Calculated properties

* Hg3Zr (Pm-3m): GGA-PBE (remark: doubtful) average band velocity magnitude at EF 3.698 10⁵ m/s
* B2 LuAu (Pm-3m), +2% biaxial strain in the (001) plane: WC average band velocity magnitude at EF 7.089 10⁵ m/s, average of the two in-plane principal stresses (tension taken as positive) 2.250 GPa
* delta-niobium nitride: PW91 average band velocity magnitude at EF 8.583 10⁵ m/s
* B11 TiAu (P4/nmm): GGA-PBEsol (remark: doubtful) average band velocity magnitude at EF 4.246 10⁵ m/s
* EuMg (Pm-3m), under uniaxial strain of -3% in the [001] direction: GGA-PBE average band velocity magnitude at EF 2.245 10⁵ m/s, maximum site-projected spin moment 6.608 Bohr magnetons, strain energy 2.285 meV/atom, σ (uniaxial, tension positive) -0.607 GPa
* L12 FeNi3 (Pm-3m): GGA-PBEsol (remark: doubtful) average band velocity magnitude at EF 3.284 10⁵ m/s
* L10 CuAu, pressure: 3 GPa: WC (remark: doubtful) average band velocity magnitude at EF 10.80 10⁵ m/s
* Ir3Fe (Pm-3m): WC (remark: not the ground state; doubtful) average band velocity magnitude at EF 2.813 10⁵ m/s